trigonal YCuS₂ (yttrium copper sulfide) in P3m1
functional: mBJ
hole mass (harmonic mean over directions): 1.152 m_e